missing oxygen atom in amorphous In-Ga-Zn oxide with In, Ga and Zn in the atomic ratio 2:3:1, 32 electron-trapping sites sampled, Fermi level at the CBM
functional: DD-PBE0
remark: a learned potential made the glass; not checked against measurements
share of sites whose stable charge is +2: 19 %

an O vacancy in amorphous In-Ga-Zn oxide (In:Ga:Zn = 1:2:1), 32 sampled sites that can trap electrons, Fermi level at the conduction band minimum
functional: DD-PBE0
remark: a learned potential made the glass; not checked against measurements
share of sites whose stable charge is +2: 6 %